Calculated properties

LaRhPO [P4/nmm] / hybrid DFT (HSE06) / theoretical band gap: 0.00 eV
CuAuSe2S2 [P21/m] / hybrid DFT (HSE06) / theoretical band gap: 0.88 eV
Ca6NbO8 [Fm-3m] / hybrid DFT (HSE06) / theoretical band gap: 1.30 eV
Pr2(CO3)3 [I213] / DFT (r2SCAN) (remark: 4f levels left out) / theoretical band gap: 6.13 eV
Sr5Fe3F19 [Cc] / r²SCAN+U / theoretical band gap: 3.53 eV
Li2Si3O7 [Pbcm] / hybrid DFT (HSE06) / theoretical band gap: 7.19 eV
La7Br12Cl [R-3] / hybrid DFT (HSE06) / theoretical band gap: 0.26 eV
K3Nd2SmSe6 [C2/m] / hybrid DFT (HSE06) (remark: 4f levels left out) / theoretical band gap: 2.63 eV
CaScBi2 [R-3m] / r²SCAN+rVV10 / theoretical band gap: 0.00 eV
Y2MnO2Se2 [Cmc21] / hybrid DFT (HSE06) / theoretical band gap: 2.66 eV
PdAg5Au2 [Cm] / DFT (r2SCAN) / theoretical band gap: 0.00 eV
FeCoGaGe [F-43m] / hybrid DFT (HSE06) / theoretical band gap: 0.00 eV
Sr3InCrO6 [R-3c] / hybrid DFT (HSE06) / theoretical band gap: 3.80 eV
CsSrIrH6 [P312] / hybrid DFT (HSE06) / theoretical band gap: 3.74 eV
Li4CuAuSb2 [P-4m2] / hybrid DFT (HSE06) / theoretical band gap: 0.31 eV
Ti4Sn(PO4)6 [R-3] / DFT (r2SCAN) / theoretical band gap: 2.90 eV
Sr2CaPuO6 [P21/c] / DFT (r2SCAN) / theoretical band gap: 0.81 eV
C17H18O4S [P21] / hybrid DFT (HSE06) / theoretical band gap: 4.48 eV
Ga3O3N [P1] / DFT (r2SCAN) / theoretical band gap: 1.65 eV
Rb2Pr2PaSe6 [C2/m] / hybrid DFT (HSE06) (remark: 4f levels left out) / theoretical band gap: 2.03 eV
Mg3CdSe4 [P-43m] / GW (G₀W₀@r²SCAN) / theoretical band gap: 3.79 eV
Ba2Zn3InGe4 [P-4m2] / DFT (r2SCAN) / theoretical band gap: 0.00 eV
YbAcON [Pca21] / hybrid DFT (HSE06) / theoretical band gap: 0.85 eV
KUAu2Sb2 [P-3m1] / hybrid DFT (HSE06) / theoretical band gap: 0.00 eV